Computed values

[PBE0-D3(BJ)/SMD//B3LYP-D4] aqueous oxidation of the Si-H bond of SiH-H on an edge of a ten-atom cage cut from silicon and capped with H, as on a (100) face (a cluster model of silicon) by peracetic acid with HF, concerted oxidation pathway, 3 extra explicit waters, 1 mol L⁻¹ pre-associated etchant (remark: this method missed its lab check): ΔG_RC relative to isolated reactants (T = 25 °C) = 20.6 kJ mol⁻¹, free energy barrier from the separated reactants at 25 °C for forming Si–O and H–O bonds and breaking Si–H and O–O bonds with transfer of 4 H = 110.2 kJ mol⁻¹, product-complex free energy at 25 °C, referenced to the free reactants = -394.8 kJ mol⁻¹
[ωB97M-V/C-PCM//B3LYP-D4] aqueous-phase Si–N bond cleavage by H2O in the silicon nitride model cluster Si(NH2)2(OH)-NHSiH3, +6 explicit H2O, pure H2O, associative (remark: this method missed its lab check): ΔG_RC relative to isolated reactants (T = 25 °C) = 24.1 kJ mol⁻¹, free-energy difference at 25 °C (first intermediate, an adduct, minus separated reactants) = 54.4 kJ mol⁻¹, second-intermediate free energy referenced to the free reactants (adduct, 25 °C) = 55.6 kJ mol⁻¹, Gibbs energy of the third reaction intermediate (adduct) minus the summed Gibbs energies of the individual reactants at 25 °C = -7.2 kJ mol⁻¹, ΔG(TS4) vs. separated reactants (H transfer, 25 °C) = 33.4 kJ mol⁻¹, ΔG for forming the fourth intermediate, an adduct, from the isolated reactants at 25 °C = 37.7 kJ mol⁻¹
[DLPNO-CCSD(T)/CBS//B3LYP-D4 plus ωB97M-V/SMD solvation] the aqueous cleavage of the Si-O bond of Si(CH3)(OH)2-OSiH3 (a cluster model of a low-k organosilicate) by acid hydrolysis with H3O⁺, 1 further explicit water, etchant at 1 mol/L, associative path (remark: this method missed its lab check; with so few waters the separated reactants lie too high, so the etchant seems too reactive): ΔG_RC relative to isolated reactants (T = 25 °C) = 22.6 kJ mol⁻¹, ΔG‡(TS1) vs. separated reactants (Si–O formation + H transfer, 25 °C) = 77.1 kJ mol⁻¹, ΔG(INT) vs. separated reactants (adduct, 25 °C) = 75.7 kJ mol⁻¹, Gibbs free energy of TS2 (Si–O bond cleavage with H transfer) relative to the separated reactants at 25 °C = 81.3 kJ mol⁻¹, product-complex free energy at 25 °C, referenced to the free reactants = 43.1 kJ mol⁻¹
[r2SCAN-D4/SMD//B3LYP-D4] Si–H bond of Si(GeH3)3–H, a SiGe cluster model, cleaved by water with H3PO4 assisting, in water, explicit solvation by 3 extra waters, 1 molar etchant, direct channel, not via an adduct (remark: this method missed its lab check): ΔG_RC relative to isolated reactants (T = 25 °C) = 31.4 kJ mol⁻¹, ΔG(separated reactants → TS) at 25 °C for Si–H rupture accompanied by Si–O formation and 4 H transfers = 132.2 kJ mol⁻¹, product-complex free energy at 25 °C, referenced to the free reactants = -10.6 kJ mol⁻¹
[LC-ωPBE-D3(BJ)/SMD//B3LYP-D4] the aqueous oxidation of the Si-Si bond of SiH2(NH2)-SiH3 (a cluster model of silicon-rich nitride) by H2O2, 3 further explicit waters, etchant at 1 mol/L, multistep oxidation (remark: this method missed its lab check): ΔG_RC relative to isolated reactants (T = 25 °C) = 16.9 kJ mol⁻¹, Gibbs energy at 25 °C of intermediate 1 (bond not yet cleaved) with respect to the infinitely separated reactants = 50.7 kJ mol⁻¹, Gibbs energy of the second transition state relative to the separated reactants, Si–O forms and Si–O breaks, 25 °C = 62.0 kJ mol⁻¹, second-intermediate free energy referenced to the free reactants (adduct, 25 °C) = -15.1 kJ mol⁻¹, Gibbs energy of the third transition state relative to the separated reactants (2 Si-O bonds form, Si-Si breaks and O-O breaks, 25 °C) = 72.0 kJ/mol, product-complex free energy at 25 °C, referenced to the free reactants = -535.0 kJ mol⁻¹
[ωB97M-V/SMD//B3LYP-D4] Si-O bond rupture in the Si(CH2NH2)(OH)2-OSiH3 model cluster by OH⁻(aq), representing a low-k film or a silane monolayer, with 3 extra explicit water molecules and 1 M etchant, via an associative route (remark: this method missed its lab check): ΔG_RC relative to isolated reactants (T = 25 °C) = -17.9 kJ mol⁻¹, ΔG‡(TS1) vs. separated reactants (Si–O formation + H transfer, 25 °C) = 42.2 kJ mol⁻¹, ΔG(INT) vs. separated reactants (adduct, 25 °C) = 9.1 kJ mol⁻¹, Gibbs energy at 25 °C of the second transition state, where the silicon–oxygen bond breaks, referenced to infinitely separated reactants = 26.9 kJ mol⁻¹, product-complex free energy at 25 °C, referenced to the free reactants = -6.8 kJ mol⁻¹
[LC-ωPBE-D3(BJ)/SMD//B3LYP-D4] aqueous-phase Si-H bond rupture in the silicon model Si(SiH3)2F-H by H3O⁺-driven acid hydrolysis, with 3 extra explicit water molecules and 1 M etchant, via an associative route (remark: this method missed its lab check; probably too high, as the hydronium must stay beside the bond): ΔG_RC relative to isolated reactants (T = 25 °C) = 34.8 kJ mol⁻¹, ΔG(INT) vs. separated reactants (adduct, 25 °C) = 61.7 kJ mol⁻¹, free energy of the second transition state (Si–H bond breaking with 2 hydrogen transfers) with respect to the isolated reactants at 25 °C = 109.7 kJ mol⁻¹, product-complex free energy at 25 °C, referenced to the free reactants = -31.0 kJ mol⁻¹
[LC-ωPBE-D3(BJ)/SMD//B3LYP-D4] Mo-O bond breaking by HF2⁻(aq) in MoO3 modeled as a MoO2(OH)-OMoO2OH cluster, with 1 additional explicit H₂O, etchant 1 mol/L, path beginning with the incoming ligand binding to the metal (remark: this method missed its lab check; includes the metal's uptake of water; the metal may hold too few waters; with so few waters the separated reactants lie too high, so the etchant seems too reactive; forms with a further bridge, which can be much lower, were left out): ΔG_RC relative to isolated reactants (T = 25 °C) = -5.5 kJ mol⁻¹, ΔG‡(TS1) vs. separated reactants (Mo–F formation + H transfer, 25 °C) = 11.3 kJ mol⁻¹, relative free energy ΔG of IM1 at 25 °C (bond still intact, new ligand other than water at the metal centre, separated reactants taken as zero) = -27.2 kJ mol⁻¹, free energy of the Mo–F bond-forming/H-transfer transition state TS2 at 25 °C relative to the reactants at infinite separation = -16.7 kJ mol⁻¹, Gibbs free energy of the second intermediate (bond intact, new non-water ligand on the metal) relative to the separated reactants at 25 °C = -38.4 kJ mol⁻¹, G_rel of the 3rd TS (Mo–O bond scission with H transfer, T = 25 °C, zero at isolated reactants) = -7.9 kJ mol⁻¹